With SevenNet-l3i5 (machine-learned potential), we obtain for FeCoSi4 in #166 a mean atomic volume of 13 Å³ per atom.

With optB88-vdW, we obtain for a sheet of AgNO2 in Imm2 (3 layers) a VBM depth below vacuum of 6.6 eV.

With DFT-PBE, we obtain for the InGaAlAs3 (010) surface in #44 (film thickness 4.2 Å) a surface energy per unit area of 0.4 J/m^2.

Calculations on O substituting for N (site 3 of 4) in α-Si3N4 in P31c (1 in 16) with DFT-PBEsol (remark: doubtful: it includes the strain energy of another functional's geometry) yield a substitution energy of 1.1 eV.

With DFT (r2SCAN), we obtain for S substituting for Se in KMo3Se3 in P63/m (1 in 12) a unit-cell edge length a of 9.170 Å, a c lattice constant of 4.486 Å, a ⟨d⟩ from the doped site to its 4 NNs of 2.547 Å and a volume change per atom of -0.619 %.

Calculations on a V_Si (q = 0) center (next to 3 Ge and 1 Si) in GeSi3 in #160 (in-plane biaxial strain of +1%, (0001) orientation (pseudocubic {111}), 52-atom simulation cell) with DFT-PBE yield a maximum atom-resolved spin moment of 0.000 μ_B.

With HSE06@PBE, we obtain for a V_Te (q = 0) center (site 2 of 5) in Ga7Te10 in #155 (34-atom host supercell) (remark: doubtful: the step to a band edge, which was taken from another method's bands, may not hold here) a calculated largest gap near EF of 1.507 eV and a calculated electronic gap between occupied and empty levels of 1.507 eV.

With HSE03, we obtain for the (11-20) surface of Hg2SSe in P3m1 (8.7 Å film) a VBM depth below vacuum of 6.1 eV.